With r²SCAN, we obtain for LaGeN2 (C2/c, no. 15) a formation energy from the elements of -0.88 eV atom⁻¹.
With HSE06, we obtain for LaNiPuO6 (P-31c) a calculated direct gap Eg^dir of 2.71 eV.
Calculations on Sr2CaF6 (Immm, no. 71) with HSE06 yield a calculated direct gap Eg^dir of 9.15 eV and a calculated SOC-corrected band gap of 9.07 eV.
With r²SCAN, we obtain for Ti3AuAl2 (Cmmm, no. 65) a Ti-site μ_spin magnitude (incl. SOC) of 0.84 Bohr magnetons.
With r²SCAN, we obtain for BaMg2Si2 (I4/mmm, no. 139) a CIELAB lightness L* of 74, a CIELAB red-green coordinate a* of 1, a CIELAB b* of -1 and a CIE 1976 a,b chroma of 1.
Calculations on CuTi2Se4 (Fd-3m) with r²SCAN yield a G of 31.6 GPa, a Young's modulus E of 84.1 GPa, a Poisson's coefficient ν of 0.33, a volumetric mass density of 5.42 g/cm^3, an incompressibility K of 82.1 GPa and a universal anisotropy factor AU of 0.13.
Calculations on Na3UO4 (P2/c) with r²SCAN+U shifted to the HSE06 gap yield a refractive index at 589 nm in a direction 10° from the a axis of 1.77, a refractive index for 589 nm light polarised parallel to the b-axis of 1.87 and a refractive index approximately perpendicular to (001) at a wavelength of 589 nm of 1.88.
With r²SCAN, we obtain for Y8CoSn2 (C2/m, no. 12) a volume of 28.8 A^3/atom.